{"compound": "otherwise H-passivated Si(001)-(2×1) surface", "system": "band of the symmetric Si-H stretch of SiH3 bonded to Ge (one mode per cell) at the reacting site after the step SiH4(g) → SiH3* + H* (at the two atoms of one dimer (bare Si and bare Ge)), A_cell = 2.4 nm²", "method": "rev-vdW-DF2", "remark": "the product may have lower forms", "harm. freq. [cm-1]": 2128}